ordered Si₀.₅Sn₀.₅ [Pnnm]
functional: HSE06
calculated Eg^dir: 1.216 eV